Computed values

| formula | system | method | remark | result |
|---|---|---|---|---|
| interstitial H in amorphous In-Ga oxide (In:Ga = 1:5) | 180-atom sample no. 6, Fermi level at the conduction band minimum, against ½H2 | r2SCAN | a learned potential made the glass; the activation energy is too high, to judge by measurements | formation plus migration energy for long-range diffusion, from the lowest-energy site, charge state +1 0.63 eV |
| a-SiO₂ | reaction Si-O + NH3 → Si-NH2 + H-O of one molecule with one Si-O bond, attack on Si bonded to 4 O, cleaving one typical 1.63 Å bond to O that bridges 2 Si at 125° | PBE0-D3(BJ) on r²SCAN+rVV10 geometries | the same calculation in r2SCAN+rVV10 missed its lab check on reaction energies; a learned potential made the glass; other bonds change too | energy change on reaction, starting from the free gas and the gas-free glass (negative when favoured) 0.95 eV |